Calculated properties

With r2SCAN+U+rVV10, we obtain for V2Te2O7F2 (P-1) (at 300 K) a frequency at 50% cumulative lattice thermal conductivity for 100 nm grains of 63 cm⁻¹ and a frequency at 90% cumulative lattice thermal conductivity for 100 nm grains of 359 cm⁻¹.
With r²SCAN, we obtain for KSi2N3 (Cmc21) (absolute temperature 300 K) a frequency at 50% cumulative lattice thermal conductivity for 100 nm grains of 185 cm⁻¹ and a frequency at 90% cumulative lattice thermal conductivity for 100 nm grains of 455 cm⁻¹.
With r2SCAN+rVV10, we obtain for Ba5Sb3F (I4/mcm) (absolute temperature 300 K) a frequency at 50% cumulative lattice thermal conductivity for 100 nm grains of 36 cm⁻¹ and a frequency at 90% cumulative lattice thermal conductivity for 100 nm grains of 104 cm⁻¹.
Calculations on Ga4SnSb2Te (I-42m) (absolute temperature 300 K) with r2SCAN+rVV10 yield a frequency at 50% cumulative lattice thermal conductivity for 100 nm grains of 59 cm⁻¹ and a frequency at 90% cumulative lattice thermal conductivity for 100 nm grains of 104 cm⁻¹.